DFT results

Formula & Space group & Case & Functional & Remark & Formation energy [eV] \\
\hline
HfAuAl & P31m & neutral interstitial helium atom, 27-atom cell, from the pure elements & MS-PBEl & doubtful: it includes the strain energy of another functional's geometry & 2.88 \\
SnGe11Si2 & Cm & neutral Si interstitial, 42-atom cell, from the pure elements & SevenNet-0 (machine-learned potential) & - & 1.52 \\
Ge$_{4}$Si$_{3}$ & Cm & neutral silicon vacancy defect (site 4 of 6), 42-atom cell, Ge-rich & PET-OMAD-S (machine-learned potential) & doubtful: a label or description may not fit the structure that was computed & 2.39 \\
SnSi2Ge3 & P21 & neutral Ge vacancy (next to 3 Si and 1 Sn), 24-atom cell, from the pure elements & DFT (LDA) & - & 1.99 \\
Y$_{3}$PtAu$_{2}$In$_{3}$ & P31m & neutral interstitial hydrogen atom, 27-atom cell, from the pure elements & DFT (PBEsol) & - & -0.36 \\
Mg$_{2}$Ga$_{3}$AlO$_{8}$ & C2/m & neutral interstitial lithium atom, 28-atom cell, from the pure elements & DFT (PBEsol) & - & 2.11 \\
CrPd2Au & P4/mmm & neutral Cr vacancy, 32-atom cell, from the pure elements & DFT (r2SCAN) & - & 1.45 \\
Cd$_{4}$ZnSeTe$_{4}$ & I$\bar{4}$m2 & neutral tellurium on the cadmium site (next to 2 Se and 2 Te), 30-atom cell, from the pure elements & SevenNet-0 (machine-learned potential) & - & 1.55 \\
SnHfNb2S8 & P2/m & neutral S vacancy (next to 1 Nb and 2 Sn), 24-atom cell, from the pure elements & rev-vdW-DF2 & doubtful: it includes the strain energy of another functional's geometry & 0.85 \\
Zr$_{2}$V$_{3}$W & R$\bar{3}$m & neutral zirconium on the vanadium site, 24-atom cell, from the pure elements & DFT (r2SCAN) & - & 0.85 \\
Ti2WIn & P4/mmm & neutral In vacancy, 32-atom cell, from the pure elements & DFT (r2SCAN) & - & 2.73 \\
Sc5Co2As & Fmmm & neutral As-on-Co antisite, 32-atom cell, from the pure elements & r²SCAN+rVV10 & - & -3.01 \\
TiTaNb$_{3}$ & P$\bar{1}$ & neutral titanium vacancy defect, 30-atom cell, from the pure elements & DFT (PBEsol) & - & 2.95 \\
ordered PbSe$_{0.75}$Te$_{0.25}$ & I4/mmm & neutral interstitial hydrogen atom, 40-atom cell, from the pure elements & AM05 & doubtful: it includes the strain energy of another functional's geometry & 0.72 \\
Sc$_{3}$Cu$_{7}$Zn$_{2}$ & C2/m & neutral scandium vacancy defect (16-fold site), 36-atom cell, from the pure elements & DFT (r2SCAN) & - & 2.35 \\
MgInBi & Pnma & neutral In-on-Bi antisite, 24-atom cell, from the pure elements & hybrid DFT (HSE06) & doubtful: it includes the strain energy of another functional's geometry & 0.67 \\